[PBEsol] trigonal C₂SiZr (P3m1, no. 156): ΔHf = -0.03 eV/atom
[vdW-DF-C09] hexagonal manganese telluride (MnTe) (P6₃/mmc, no. 194) (remark: not the ground state): net magnetic moment μ = 1.96 Bohr magnetons per atom
[PBE] cubic LAO, +2.25% shear, axes [001] and [110] (remark: doubtful): directional harmonic mean hole mass ⟨1/mh*⟩⁻¹ = 0.943 m₀
[PBE] tetragonal CdCu₂O₃ (I4̄m2, no. 119): theoretical density = 6.236 g/cm3, mean NN distance = 2.029 Å, a-axis length = 3.656 Å, unit-cell edge length c = 11.45 Å, average nearest-neighbor distance at the 4-coordinate Cu site = 1.990 Å